LiVO2 (#141) by r²SCAN => a-axis lattice constant 3.990 Å, unit cell dimension c 8.536 Å
ordered Cd0.5Hg0.5S0.5Te0.5 (#156) by r²SCAN => a-axis lattice constant 4.415 Å, unit cell dimension c 21.68 Å